DFT results

r2SCAN+rVV10 predicts that the reaction Mo(CO)6 → Mo(CO)5* + CO on H-capped germanium (100)-(2×1) surface, one H on each atom of the dimers (1.28 nm² supercell) has a d_TS(Mo–C) of the bond cleaved in the reaction of 3.04 angstrom, a lower limit of the transition-state imaginary frequency of 84 cm^-1 and a ΔZPE‡ relative to the separated reactants of -0.04 eV.